First-principles data

1. ordered HgIn0.5Ga1.5Te4 (P-4, #81): r²SCAN+rVV10 ρ_calc 6.31 g/cm³, energy relative to competing phases 8 meV atom⁻¹, cohesion energy 2.73 eV atom⁻¹
2. cerussite (lead(II) carbonate) (Pnma, #62): PBE ρ_calc 6.28 g/cm³, energy relative to competing phases -65 meV atom⁻¹, cohesion energy 5.43 eV atom⁻¹; vs experimental value: density 6.5 g/cm³ (cerussite, approximate value), cohesive energy 2358.3 kJ/mol (298 K)
3. U4Os7Ge6 (Im-3m, #229): PBE ρ_calc 15.58 g/cm³, energy relative to competing phases -116 meV atom⁻¹, cohesion energy 6.60 eV atom⁻¹, Fermi-level density of states 1.37 per eV per atom
4. RbCuFeF6 (P1, #1): r²SCAN+U ρ_calc 3.81 g/cm³, energy relative to competing phases 4 meV atom⁻¹
5. LaBiAs (P4/nmm, #129): r2SCAN ρ_calc 7.53 g/cm³, energy relative to competing phases 92 meV atom⁻¹, cohesion energy 4.16 eV atom⁻¹, Fermi-level density of states 0.36 per eV per atom
6. Cs3Na2Ni2F12 (Cm, #8): r²SCAN+U ρ_calc 4.01 g/cm³, energy relative to competing phases 45 meV atom⁻¹
7. orthorhombic dinickel silicide: r2SCAN ρ_calc 7.52 g/cm³, cohesion energy 5.17 eV atom⁻¹, Fermi-level density of states 0.414 per eV per atom; vs experimental value: density 7.4 g/cm³ (orthorhombic, 298 K)
8. Cs3AuO2 (P4_2/mnm, #136): r²SCAN+rVV10 ρ_calc 6.19 g/cm³, energy relative to competing phases 13 meV atom⁻¹, cohesion energy 3.14 eV atom⁻¹
9. caesium superoxide (Fmmm, #69): r²SCAN+U ρ_calc 3.80 g/cm³; vs experimental value: CsO2 (I4/mmm): density 3.77 g/cm³ (292 K, pycnometry in toluene)
10. RhZn2 (Cmcm, #63): r2SCAN ρ_calc 9.62 g/cm³, energy relative to competing phases -4 meV atom⁻¹, cohesion energy 3.22 eV atom⁻¹, Fermi-level density of states 0.21 per eV per atom
11. FeVMoO7 (Cc, #9): r²SCAN+U ρ_calc 2.74 g/cm³, energy relative to competing phases 39 meV atom⁻¹
12. SrMnCl4 (I4_1/a, #88): r²SCAN+U ρ_calc 2.97 g/cm³, energy relative to competing phases 16 meV atom⁻¹
13. SrSc2ThO6 (P4/mmm, #123): r2SCAN ρ_calc 6.37 g/cm³, energy relative to competing phases 199 meV atom⁻¹, cohesion energy 6.90 eV atom⁻¹
14. ZrNi3 (R-3m, #166), without spin polarization: r2SCAN ρ_calc 8.66 g/cm³, cohesion energy 5.35 eV atom⁻¹, Fermi-level density of states 0.293 per eV per atom; vs experimental value: ZrNi3 (P63/mmc): density 8.3 g/cm³
15. NaPS3 (P21/m): PBE ρ_calc 1.97 g/cm³, energy relative to competing phases -9 meV atom⁻¹, cohesion energy 3.33 eV atom⁻¹
16. ordered InTe0.5S0.5 (Pm, #6): r²SCAN+rVV10 ρ_calc 5.20 g/cm³, energy relative to competing phases 26 meV atom⁻¹, cohesion energy 3.26 eV atom⁻¹
17. Ta2ReB3 (Cmcm, #63): PBE ρ_calc 14.77 g/cm³, energy relative to competing phases 73 meV atom⁻¹, cohesion energy 7.74 eV atom⁻¹, Fermi-level density of states 0.31 per eV per atom
18. YCrO3 (R3c): r²SCAN+U ρ_calc 5.65 g/cm³, energy relative to competing phases 56 meV atom⁻¹; vs experimental value: YCrO3 (perovskite, Pnma): density 5.746 g/cm³ (from unit-cell volume)
19. RbVF4 (P4/mbm, #127): r2SCAN ρ_calc 3.83 g/cm³, energy relative to competing phases -10 meV atom⁻¹, cohesion energy 4.75 eV atom⁻¹
20. Na2BaPt2 (P-3m1, #164): PBE ρ_calc 6.96 g/cm³, energy relative to competing phases 191 meV atom⁻¹, cohesion energy 3.29 eV atom⁻¹, Fermi-level density of states 0.02 per eV per atom
21. Li2VN2 (Ibam, #72): r2SCAN ρ_calc 2.87 g/cm³, cohesion energy 4.43 eV atom⁻¹
22. VMnOsGe (F-43m, #216): r2SCAN ρ_calc 12.04 g/cm³, energy relative to competing phases 95 meV atom⁻¹, cohesion energy 5.13 eV atom⁻¹, Fermi-level density of states 0.18 per eV per atom
23. diboron trioxide (P2, #3): r2SCAN ρ_calc 1.91 g/cm³, energy relative to competing phases 27 meV atom⁻¹, cohesion energy 6.70 eV atom⁻¹; vs experimental value: B2O3 (amorphous): density 1.8 g/cm³ (ambient conditions); B2O3 (phase not stated): cohesive energy 3145.7 kJ/mol, or 6.5206 eV per atom (298.15 K, enthalpy of atomisation at 298 K)
24. manganese(III) arsenate (C2/c, #15): r2SCAN ρ_calc 4.56 g/cm³, energy relative to competing phases 7 meV atom⁻¹, cohesion energy 4.55 eV atom⁻¹
25. Bi3SbF12 (Pm, #6): r2SCAN ρ_calc 7.22 g/cm³, energy relative to competing phases 24 meV atom⁻¹, cohesion energy 3.80 eV atom⁻¹
26. BaNiMn2O6 (Cmcm, #63): PBE ρ_calc 4.89 g/cm³, energy relative to competing phases 9 meV atom⁻¹, cohesion energy 5.15 eV atom⁻¹
27. phosphoryl nitride (Cmmm, #65), without spin polarization: r2SCAN ρ_calc 4.21 g/cm³, cohesion energy 4.57 eV atom⁻¹
28. MnFeGe4 (Cm, #8): r2SCAN ρ_calc 7.15 g/cm³, cohesion energy 3.67 eV atom⁻¹, Fermi-level density of states 0.445 per eV per atom
29. NaNi2O4 (I4_1/amd, #141): r2SCAN ρ_calc 4.72 g/cm³, cohesion energy 4.26 eV atom⁻¹, Fermi-level density of states 0.54 per eV per atom
30. ordered Sr0.5Ca0.5F2 (P4/nmm, #129): r2SCAN ρ_calc 3.95 g/cm³, energy relative to competing phases 40 meV atom⁻¹, cohesion energy 5.43 eV atom⁻¹
31. TiPd2 (I4/mmm, #139): r2SCAN ρ_calc 9.48 g/cm³, energy relative to competing phases -6 meV atom⁻¹, cohesion energy 4.94 eV atom⁻¹, Fermi-level density of states 0.65 per eV per atom
32. bismuthyl fluoride (P6_3mc, #186): r2SCAN ρ_calc 9.58 g/cm³, energy relative to competing phases 124 meV atom⁻¹; vs experimental value: BiOF (zavaritskite, P4/nmm): density 9.21 g/cm³ (calculated from X-ray cell)